At the PBEsol ΔSCF on r2SCAN+rVV10 geometries level, a surface Co atom (bonded to 9 Co, and to C of the adsorbate; 0.1 Å above the adsorbate-free surface's top heavy atom; one of 6 alike) beside reacted InMe3 (split into CH3In (on Co) and 2 × CH3 (on Co)) on bare Co(0001) (coverage 1.19 per nm²) (remark: its lab check passed, but had no case like this; its calibration, in a metal, may not carry over; other products may be lower; about the mean of a spin-split line) shows a core-level Co 2p3/2 binding energy (from the Fermi level, calibrated to one measured line) of 778.21 eV.